First-principles data

C15b MgNi4Y was studied in HSEsol, where its average DOS within approximately ±0.2 eV of the Fermi level equals 0.384 states/eV per atom.
Within DFT (PBEsol), CoMnNi2 in Pmmm (-0.75% biaxial strain in the (001) plane) is found to have an average DOS within approximately ±0.4 eV of the Fermi level of 1.278 states/eV per atom, a maximum site-projected spin moment of 2.804 Bohr magnetons, a strain energy of 1.655 meV atom⁻¹ and a mean in-plane stress (negative in compression) of -3.287 GPa.
HgLi2Se3SiTe in Cc was studied in rVV10 (remark: doubtful: it includes the strain energy of another functional's geometry), where its ΔH_f equals -0.60 eV per atom.
Within DFT (PBEsol), CFe2Ge2ScY in Cm is found to have a V/N of 14.8 Å³/atom.
Within r2SCAN meta-GGA, TaTiIr6 in P-6m2 is found to have a crystallographic density D_x of 19.58 g cm⁻³, a mean NN distance of 2.726 Å, a unit cell dimension a of 5.518 Å, a c lattice constant of 4.445 Å and a mean bond length between the Ti site and its 12 nearest neighbours of 2.750 Å.
Within PET-OMat-S (machine-learned potential), V3Mn4Si in R-3m (+1% uniaxial strain along [1-100]) is found to have a V/N of 11.7 Å³/atom.
Within r2SCAN-L, Br2Cl4CsNbRb in I-4m2 (+3% uniaxial strain along [001]) is found to have an average DOS within approximately ±0.2 eV of the Fermi level of 1.271 states/eV per atom.
Within r2SCAN meta-GGA, Cu2Ga4In in C2/m (-1.5% biaxial strain in the (100) plane) is found to have an average DOS within approximately ±0.2 eV of the Fermi level of 0.312 states/eV per atom and a mean in-plane stress (negative in compression) of -1.762 GPa.